First-principles data

Compound	Space group	Case	Method	Remark	Result	measured
Cs2UO4	I4/mmm	Nb substituting for U, 1 in 5	HSE06	doubtful: the run may have ended in a false, metastable or unconverged electronic or spin state	calculated largest energy gap near the Fermi level 3.469 eV; calculated HOMO-LUMO energy gap ΔEHL 0.000 eV; largest single-site spin moment (m_max) 0.191 Bohr magnetons	-
hexagonal Sb2 Sc6 Zn1	P6̄2m, hexagonal	-	SevenNet-0 (machine-learned potential)	-	arithmetic mean of the Voigt and Reuss shear moduli 13.59 GPa; Young's modulus (Voigt–Reuss–Hill average) 38.07 GPa; elastic stiffness c11 83.47 GPa; elastic stiffness c12 55.84 GPa; elastic stiffness c13 55.88 GPa; elastic stiffness c33 75.19 GPa	-
(0001) hexagonal Al1 Au1 surface	P6₃/mcm, hexagonal	d_slab = 4.8 Å	r2SCAN	-	γ_surf 0.99 J/m^2	-
(1 0 0) tetragonal Ag1 Au1 Ca1 Pd1 surface	I4̄m2, tetragonal	d_slab = 4.2 Å	HISS	doubtful: it includes the strain energy of another functional's geometry	γ_surf 0.79 J/m^2	-
(1 0 0) monoclinic Hg1 Pb2 S3 surface	C2/m, monoclinic	d_slab = 6.0 Å	PBEsol	-	γ_surf 0.55 J/m^2	-
trigonal H1 Ni2	P3̄m1, trigonal	-	PET-OMat-S (machine-learned potential)	-	formation enthalpy -0.01 eV per atom	NiH0.5 (alloy): formation enthalpy = -2.2 kJ/mol (298 K, calorimetry)
(1 1 0) C49-titanium disilicide surface	-	d_slab = 6.8 Å	HSE12s	-	vacuum work function 3.28 eV	TiSi2 (Fddd): work function = 3.95 eV
hexagonal Pt1 Sr1 Zn1	P6̄m2, hexagonal	In_{Zn} defect, 1/8 substitution	GAM	-	DOS within ~0.4 eV of EF 0.431 states/eV per atom	-
tetragonal Al4 Pt4 Sr3	I4̄2m, tetragonal	Pt_{Al}⁰ defect, 33-site supercell	PBEsol	-	DOS within ~0.4 eV of EF 0.430 states/eV per atom	-
Cs2AlHF4	P4/mmm	-	SevenNet-l3i5 (machine-learned potential)	-	bulk modulus B0 22 GPa	-
rhombohedral Sb2 Se2 Te1	R3m, rhombohedral	-	DSH	-	calculated largest energy gap near the Fermi level 0.595 eV; calculated HOMO-LUMO energy gap ΔEHL 0.595 eV	-
double perovskite Ca₂OsInO₆	-	V_{O}⁰ defect (next to 1 Ca, 1 In and 1 Os), 40-site supercell	r2SCAN	not the ground state	total magnetization of the cell 12 Bohr magnetons; largest single-site spin moment (m_max) 1.617 Bohr magnetons	-